Computed values

Calculations on the (010) surface of Ag5F6 in C2/m (9.7 Å film) with HISS (remark: doubtful: it includes the strain energy of another functional's geometry) yield an E_surf of 0.53 J/m2.

With r²SCAN, we obtain for a (001) slab of YNbSi in I4/mmm, tetragonal (slab thickness = 15.5 Å) an E_surf of 0.84 J/m2.

Calculations on a (100) slab of TlPbBr3 in Cmcm, orthorhombic (slab thickness = 8.7 Å) with PBEsol yield an E_surf of 0.20 J/m2.

Calculations on a (110) slab of Zr2FePd in P4/mmm, tetragonal (slab thickness = 4.5 Å) with PBEsol yield an E_surf of 1.56 J/m2.

Calculations on a (110) slab of Fe5CoNi4 in P4/mmm, tetragonal (slab thickness = 3.5 Å) with HSE12s (remark: doubtful: it includes the strain energy of another functional's geometry) yield an E_surf of 1.37 J/m2.

Calculations on the (110) surface of half-Heusler VRuSb in F-43m (12.7 Å film) with HSE06 (remark: doubtful: it includes the strain energy of another functional's geometry) yield an E_surf of 1.88 J/m2.

With HSE06, we obtain for a (010) slab of MoCoNi2Si5 in Imm2, orthorhombic (slab thickness = 5.7 Å) (remark: doubtful: it includes the strain energy of another functional's geometry) an E_surf of 1.80 J/m2.

With r²SCAN, we obtain for a (100) slab of MgGa2Al2 in I4/mmm, tetragonal (slab thickness = 6.2 Å) an E_surf of 0.85 J/m2.

With PBEsol+D3, we obtain for a (100) slab of BaMgO2 in P4/nmm, tetragonal (slab thickness = 9.8 Å) (remark: doubtful: it includes the strain energy of another functional's geometry) an E_surf of 1.17 J/m2.

Calculations on a (110) slab of Mg2AuSn in P4/mmm, tetragonal (slab thickness = 9.2 Å) with HSE06 (remark: doubtful: it includes the strain energy of another functional's geometry) yield an E_surf of 0.65 J/m2.

Calculations on a (11-20) slab of PbMn2Cl6 in P-31m, trigonal (slab thickness = 12.9 Å) with PBEsol yield an E_surf of 0.21 J/m2.

With r²SCAN+SOC, we obtain for a (110) slab of Nb2Rh3Zn in P4/mmm, tetragonal (slab thickness = 8.1 Å) (remark: doubtful: it includes the strain energy of another functional's geometry) an E_surf of 2.30 J/m2.

Calculations on a (110) slab of FeCoNi in P4/mmm, tetragonal (slab thickness = 6.9 Å) with optPBE-vdW (remark: doubtful: it includes the strain energy of another functional's geometry) yield an E_surf of 2.44 J/m2.

With PBEsol+D3(BJ), we obtain for a (11-20) slab of SrAl2As2 in P63/mmc, hexagonal (slab thickness = 6.0 Å) (remark: doubtful: it includes the strain energy of another functional's geometry) an E_surf of 1.16 J/m2.

Calculations on a (100) slab of Au5Cu4Ga2 in C2/m, monoclinic (slab thickness = 8.6 Å) with PBEsol yield an E_surf of 1.32 J/m2.

With PBEsol, we obtain for a (101) slab of Sc8InS4 in I4/m, tetragonal (slab thickness = 10.3 Å) an E_surf of 1.41 J/m2.

Calculations on a (100) slab of SrMg2PtIn in I4mm, tetragonal (slab thickness = 8.7 Å) with PBEsol yield an E_surf of 0.85 J/m2.

With PBEsol, we obtain for a (001) slab of Ca4PbTe5 in I4/mmm, tetragonal (slab thickness = 15.8 Å) an E_surf of 0.36 J/m2.

With WC, we obtain for the (11-20) surface of B3P2As in P3m1 (4.9 Å film) (remark: doubtful: it includes the strain energy of another functional's geometry) an E_surf of 2.00 J/m2.

Calculations on a (0001) slab of Co4Ni3 in P63/m, hexagonal (slab thickness = 5.9 Å) with PBEsol yield an E_surf of 2.44 J/m2.

With vdW-DF-cx, we obtain for the (010) surface of Sc3GaAlN5 in Imm2 (6.6 Å film) (remark: doubtful: it includes the strain energy of another functional's geometry) an E_surf of 1.45 J/m2.

Calculations on a (111) slab of Rb2MnI6 in Fm-3m, cubic (slab thickness = 19.2 Å) with r²SCAN+rVV10 yield an E_surf of 0.16 J/m2.

Calculations on a (001) slab of Ti2Ni3 in Cmcm, orthorhombic (slab thickness = 6.4 Å) with r²SCAN yield an E_surf of 2.02 J/m2.

With r²SCAN-L, we obtain for a (010) slab of Pt5PdGe2Si in Amm2, orthorhombic (slab thickness = 22.8 Å) (remark: doubtful: it includes the strain energy of another functional's geometry) an E_surf of 1.14 J/m2.